Calculated properties

Crystal  Symmetry  Method  ΔE(VB1–VB2) [eV]
Al$_4$CdAs$_4$S  R3m  r2SCAN  0.00